First-principles data

Calculations on interstitial calcium atom at a 90° Shockley partial dislocation in Si (silicon) (space group Fd-3m, #227) (Burgers vector 1/6⟨112⟩, line along ⟨110⟩, glide plane (111), core structure: glide set, with the double-period reconstruction, one defect per 15.4 Å of line) with r²SCAN yield a distance between calcium and its closest atom in the bulk, charge +2 of 2.58 Å and a net charge on the calcium atom from Löwdin population analysis, for the bulk defect with total charge +2 of 1.78 e.

Calculations on a bilayer of SnSSe (S-Sn-Se from the bottom) midway between AbC AbC and AbC BcA stacking (anion positions in capital letters, lowest atomic plane first) with rev-vdW-DF2 (remark: not checked against measurements; sensitive to the choice of valence shells) yield a total energy relative to the AbC AbC-stacked bilayer of 30.74 meV per unit cell and a spacing of the atomic planes bounding the van der Waals gap of 3.121 Å.

With HSE06 ΔSCF on r2SCAN geometries, we obtain for a Ga atom (neighbours O at 1.81, 1.85, 1.90 and 2.02 Å; nearest metal Ga at 3.15 Å; 1.64 Å from the defect) at an O vacancy (charge +2; the missing O was bonded to 3 Ga; nearest metals Ga at 1.6 Å, Ga at 2.3 Å, Ga at 3.0 Å, Ga at 3.2 Å and Ga at 3.3 Å) in amorphous In-Ga-Zn oxide (In:Ga:Zn = 1:4:1) (remark: not checked against measurements; a learned potential made the glass; includes a lasting rearrangement of the glass; without the cell's charged background, about 0.2 eV higher per unit of positive charge) a Ga 2p core-level binding energy shift relative to the Ga average in the defect-free film of 0.39 eV.

With r2SCAN+rVV10, we obtain for a surface O atom (bonded to H and 2 La, and to Zr of the adsorbate; donating an H bond to O; 0.1 Å above the adsorbate-free surface's top heavy atom) beside the adsorbed product of the step O-H* + Zr(NEtMe)4 → O-Zr(NEtMe)3* + HNEtMe on hydroxyl-terminated hexagonal La2O3(0001) with a surface OH density of 10.0 nm⁻² (adsorbed at an areal density of 0.83/nm²) (remark: one of several forms of this termination; the surface is metastable, as it has a lower form; the product may have lower forms) an O–H bond length of 0.96 Å, a smallest bond length d(O–La) of 2.53 Å, a max. O-La bond distance of 2.68 Å, a surface–adsorbate O–Zr bond length of 2.22 Å and a H···O hydrogen-bond length (as donor) of 2.21 Å.

With GGA-PBEsol, we obtain for H transport along the coincidence interface of Ir(111) with TaN(0001) of WC type, Ta-terminated (near-coincidence 16:13 cell, rotated through 13.9°, TaN layer under 2.7% and 2.7% in-plane strain) (remark: the same calculation in r2SCAN missed its lab check; an idealized interface) a segregation energy relative to the most stable site in bulk Ir (negative = favourable) of -1.12 eV.

With rev-vdW-DF2//r2SCAN+rVV10, we obtain for the reaction 1/2 Cl2(g) → Cl(surface) on (2×1) O/W(110) surface (1/2 ML O in 3-fold hollows) with an additional 3.5 adsorbed Cl per nm² (1.13 nm² slab cell) (remark: r2SCAN+rVV10 missed its lab check) a coverage-averaged reaction energy, 0 → this coverage of -2.37 eV.

With PBE0-D3(BJ)/SMD//B3LYP-D4, we obtain for the aqueous cleavage of the Si-O bond of SiF3-OSi(OH)3 (a cluster model of SiO2) by water (6 further explicit waters, in pure water, associative path) (remark: this method missed its lab check; the vibrations don't confirm a saddle) a Gibbs free energy change at 25 °C on going from the separated reactants to transition state 4 (breaking of the Si-O bond) of 15.7 kJ/mol.

Calculations on subsurface interstitial F under the Si-terminated tetragonal WSi2(112) surface (the most weakly bound atom of an adsorbed layer of 9.7 F atoms/nm² (8 per cell), with the others left on the surface, most stable site 2.15 to 4.3 Å deep) with r2SCAN+rVV10 on rescaled rev-vdW-DF2 geometries (remark: the same calculation in rev-vdW-DF2 missed its lab check on pure metals; metastable, as a structure with a displaced host atom lies lower; reference state: metastable, as a structure with another adatom moved lies lower) yield a ΔE relative to on-surface F of 5.15 eV.